| Crystal | Symmetry | Method | Result |
|---|---|---|---|
| FrClF4 | C2/c | HSE06 | calculated direct band gap 5.74 eV; calculated band gap with SOC 5.72 eV; calculated minimum vertical band gap in the presence of SOC 5.72 eV |
| KMo2P3O14 | P2_1 | r²SCAN | calculated direct band gap 3.61 eV |
| Cs6CdBr8 | Fm-3m | HSE06 | calculated direct band gap 4.57 eV; calculated band gap with SOC 4.38 eV; calculated minimum vertical band gap in the presence of SOC 4.48 eV |
| C4H6N7NaO2 | P2_1/c | HSE06 | calculated direct band gap 5.15 eV; calculated band gap with SOC 5.03 eV |
| NaOH·4H2O | P2_12_12_1 | r²SCAN+rVV10 | calculated direct band gap 5.22 eV |
| KZn(BH4)3 | R3 | HSE06 | calculated direct band gap 7.55 eV; calculated band gap with SOC 7.45 eV |
| KPaOS2 | P4/mmm | HSE06 | calculated direct band gap 2.45 eV; calculated band gap with SOC 2.20 eV; calculated minimum vertical band gap in the presence of SOC 2.20 eV |
| C4H14Br2N2O | C2/c | HSE06 | calculated direct band gap 6.04 eV; calculated band gap with SOC 5.95 eV |
| Li2CaThTe4 | P2/m | HSE06 | calculated direct band gap 1.51 eV; calculated band gap with SOC 1.30 eV; calculated minimum vertical band gap in the presence of SOC 1.30 eV |
| Ce2SeCl2F2 | R-3m | HSE06 | calculated direct band gap 3.65 eV |
| C18H10Cl2O2 | P-1 | r²SCAN+rVV10 | calculated direct band gap 2.15 eV |
| BaCa3S4 | P6_3/mmc | r²SCAN+rVV10 | calculated direct band gap 3.19 eV |
| CrO(OH) | R3m | r²SCAN+U+rVV10 | calculated direct band gap 3.10 eV |
| MnGa2PoO8 | Cmmm | HSE06 | calculated direct band gap 1.33 eV; calculated band gap with SOC 1.36 eV |
| KCo4(PO4)3 | Pnnm | HSE06 | calculated direct band gap 4.61 eV |
| TlSe-type KInS2 | - | HSE06 | calculated direct band gap 3.26 eV; calculated band gap with SOC 3.24 eV |